DFT results

Compound  Space group  System  Method  Electron affinity [eV]
HfPt₃S₈  C2/m  ultrathin sheet, 1-layer slab  rVV10  5.31
(010)-oriented Cd₅S₂SeTe₂ surface  Cm  8.7 Å slab  DFT (PBEsol)  4.14
(11-20)-oriented AgCoH₆K₂ surface  P-3m1  8.4 Å slab  DFT (r2SCAN)  2.23
CaZnPH  R-3m  (11-20) surface, 9.9 Å film  HSE12  2.49